compound  system  method  remark  quadrupole coupling C_Q of ¹⁷O [MHz]
low-density non-crystalline InGaZnO4 (mass density 5.53 g/cm³)  O atom (bonded to 3 In and 1 Ga; 3.54 Å from the defect) at an O vacancy holding one H (charge -1; as H on metal; the missing O was bonded to 2 In and 1 Zn; nearest metals In at 2.0 Å, In at 2.1 Å, Zn at 2.7 Å, Zn at 3.5 Å and In at 3.6 Å)  HSE06 on r2SCAN geometries  such values missed their lab check; a learned potential made the glass; it may ionize in a larger cell; metals trap two of the electrons, and in HSE06 such forms are almost never as stable as charge +1  -2.56